We ran LAK on r2SCAN geometries on an O atom (neighbours Ga at 1.93 Å (which has 5 O), Zn at 1.97 Å (4 O), In at 2.18 Å (5 O), In at 2.34 Å (4 O); 4.65 Å from the defect) at an O vacancy holding one H (charge 0; as H on metal; the missing O was bonded to 1 In, 1 Ga and 1 Zn; nearest metals Ga at 1.7 Å, Zn at 1.9 Å, Zn at 2.9 Å, In at 3.1 Å and In at 3.6 Å) in a-InGaZnO₄ at a low density of 5.24 g/cm³ (remark: not checked against measurements; a learned potential made the glass; it may ionize in a larger cell) and found that its isotropic ¹⁷O hyperfine constant a_iso is -55.4 MHz, its ¹⁷O HFC tensor principal value of least magnitude is -48.5 MHz, its intermediate-magnitude principal value of the ¹⁷O hyperfine tensor is -48.8 MHz and its ¹⁷O hyperfine tensor eigenvalue of greatest magnitude is -68.9 MHz.